{"formula": "orthorhombic Mg2MoO5", "sg": "No. 63", "xc": "HSE06 hybrid DFT", "calculated band gap [eV]": 3.08}
{"formula": "monoclinic Ba2LuInAu2Te6", "sg": "No. 12", "xc": "PET-OMat-S (machine-learned potential)", "ΔH_f [eV/atom]": -0.94}
{"formula": "tetragonal Fe6Co2MnNi", "sg": "No. 99", "xc": "r2SCAN meta-GGA", "net magnetic moment μ [μB per atom]": 2.45}
{"formula": "trigonal CdTiWO6", "sg": "No. 163", "xc": "DFT (PBEsol)", "ΔH_f [eV/atom]": -2.30}